Simulation summary

formula, space group, case, theory, remark, result
Ga3AgTi4, "P4/mmm, no. 123", -, PBEsol, -, average volume per atom 15.4 Å³/atom
Hf2ZrRhAu2Al3, Amm2, "(010) surface, 11.6 Å film", HSE06, doubtful: it includes the strain energy of another functional's geometry, surface formation energy 2.03 J/m²
Ag2YLa, "Fm-3m, no. 225", -, MS-B86bl, -, average DOS within approximately ±0.4 eV of the Fermi level 0.859 states/eV per atom
NiCo2Ir, -, "(11-20) slab, about 8 Å thick", PBEsol, -, unit cell dimension a 4.480 Å; unit cell dimension b 8.060 Å; average nearest-neighbour interatomic distance 2.404 Å; vertical height h between the lowest and highest atoms 6.529 Å
Zr2S3, C2/m, "neutral Zr vacancy (site 3 of 3), 30-atom cell, S-rich", HSE06, doubtful: it includes the strain energy of another functional's geometry, ΔEf -1.83 eV
Sn2Ge3, "Cm, no. 8", -, OFR2, -, average DOS within approximately ±0.4 eV of the Fermi level 0.086 states/eV per atom
CaLa2Ag6, P6/mmm, "(10-10) surface, 7.1 Å film", vdW-DF-cx, doubtful, average DOS within approximately ±0.2 eV of the Fermi level 0.850 states/eV per atom
ZrAg2CuLiSe4, "P-42m, no. 111", -, HSE06, -, average volume per atom 25.1 Å³/atom